P-3m1 Ag2F (10-10) contact to R-3c Al2O3 (11-23)
functional: r2SCAN+rVV10 with HSE06 band edges
remark: this method failed a lab check: a barrier's change between two metals on one substrate
Schottky barrier Φn: 5.64 eV
Schottky barrier Φp: 2.55 eV

P-62m Pd2Si (11-21) contact to P42/mnm SnO2 (101)
functional: r2SCAN+rVV10 with HSE06 band edges
remark: this method failed a lab check: a barrier's change between two metals on one substrate
Schottky barrier Φn: 0.0281 eV
Schottky barrier Φp: 2.82 eV